Computed values

PBEsol gives AuPd (R-3m, No. 166) (+1.6% biaxial strain in the (0001) plane) a lattice parameter a of 2.863 Å, a unit-cell edge length c of 13.51 Å, a crystal density of 15.76 g/cm^3, a mean NN distance of 2.793 Å, a smallest first-neighbour distance of palladium of 2.793 Å and a longest Pd bond length in the first coordination shell of 2.863 Å.

PBE gives Pt2Ru (Immm, No. 71) a lattice parameter a of 2.770 Å, a lattice constant b of 3.907 Å, a unit-cell edge length c of 8.288 Å, a crystal density of 18.19 g/cm^3 and a mean NN distance of 2.728 Å.